DFT results

Q: What does r²SCAN+U+rVV10 give for BiCuNi2O6 (space group P21/c)?
A: The density is 7.55 g/cm³ and the energy above competing phases is 87 meV/atom.

Q: What does r²SCAN give for Ba2MnAlN3 (space group P-1)?
A: The density is 5.43 g/cm³, the energy above competing phases is 157 meV/atom and the cohesive energy is 4.47 eV/atom.

Q: What does r²SCAN+rVV10 give for Be2CON2 (space group Fmm2)?
A: The density is 2.46 g/cm³, the energy above competing phases is 28 meV/atom and the cohesive energy is 6.06 eV/atom.

Task: estimate the r²SCAN+rVV10 result for Ag2CuO(SeO3) (space group P-1).
Answer: density 6.44 g/cm³, energy above competing phases 123 meV/atom, cohesive energy 3.59 eV/atom and states at Fermi level 0.15 per eV per atom

Task: estimate the r²SCAN result for VCoP (space group Pnma).
Answer: density 6.85 g/cm³, energy above competing phases -151 meV/atom, cohesive energy 5.10 eV/atom and states at Fermi level 0.07 per eV per atom

Task: estimate the r²SCAN+rVV10 result for Ti2MnNiGeSi (space group Pmn21).
Answer: density 6.21 g/cm³, energy above competing phases 60 meV/atom, cohesive energy 5.20 eV/atom and states at Fermi level 0.47 per eV per atom

Task: estimate the r²SCAN+U result for CuZnO2 (space group Pna21).
Answer: density 5.87 g/cm³ and energy above competing phases 149 meV/atom

Task: estimate the r²SCAN result for Lu3Mn2Si3 (space group Cmcm).
Answer: density 8.14 g/cm³, energy above competing phases -4 meV/atom, cohesive energy 4.90 eV/atom and states at Fermi level 0.58 per eV per atom

Q: What does r²SCAN+rVV10 give for As4Te4 (space group P21/c)?
A: The density is 5.26 g/cm³, the energy above competing phases is 69 meV/atom and the cohesive energy is 2.72 eV/atom.

Task: estimate the r²SCAN result for Na3LiFe4O12 (space group R3).
Answer: density 3.87 g/cm³, energy above competing phases 6 meV/atom and cohesive energy 4.39 eV/atom

Task: estimate the r²SCAN+U result for Ca2FeTcO6 (space group R-3).
Answer: density 4.80 g/cm³ and states at Fermi level 0.383 per eV per atom

Task: estimate the r²SCAN result for AlGe5 (space group Cmmm).
Answer: density 4.91 g/cm³, energy above competing phases 19 meV/atom, cohesive energy 3.81 eV/atom and states at Fermi level 0.07 per eV per atom

Q: What does r²SCAN give for Al2O3 (space group P-1)?
A: The density is 3.83 g/cm³ and the cohesive energy is 6.40 eV/atom.
Experimentally, Al2O3 (phase not stated) has a cohesive energy of 6.39 eV per atom. Experimentally, Al2O3 (sapphire, R-3c) has a density of 3.98 g/cm³ (293 K).

Task: estimate the r²SCAN+U+rVV10 result for MnGeTeO6 (space group P312).
Answer: density 4.92 g/cm³ and energy above competing phases 186 meV/atom

Task: estimate the r²SCAN+rVV10 result for SnNbF6 (space group P-3).
Answer: density 4.37 g/cm³, energy above competing phases 40 meV/atom, cohesive energy 4.90 eV/atom and states at Fermi level 0.00 per eV per atom

Q: What does r²SCAN give for Cs2PtH6 (space group Fm-3m)?
A: The density is 4.29 g/cm³, the energy above competing phases is -97 meV/atom and the cohesive energy is 2.82 eV/atom.